Q: What does PBE0-D3(BJ) on r²SCAN+rVV10 geometries give for the reaction Hf-O + HBr → Hf-Br + H-O of one molecule with one Hf-O bond in HfSiO4 glass (at one 1.95 Å bond picked for a low product, with the attacked Hf bonded to 6 O, and the leaving O to 2 Hf at an angle of 107° to the bond) (remark: a learned potential made the glass)?
A: The theoretical gap of the cell at Γ (before the molecule comes) is 6.72 eV.

Task: estimate the rev-vdW-DF2 result for the reaction CH3OH* → CH2OH* + H* on Rh(111) precovered with 3.0 PF3 per nm² (1.01 nm² cell) (remark: not checked against measurements).
Answer: reaction energy (each species adsorbed separately) -0.11 eV